Compound & Theory & Remark & Average Born effective charge of Al [e] & Average Born effective charge of Mg [e] & Average Born effective charge of N [e] & Average Born effective charge of O [e] \\
\hline
amorphous Al75Mg25 oxynitride with 10% N & r²SCAN+rVV10 & a learned potential made the glass & 2.67 & 2.02 & -2.14 & -1.88 \\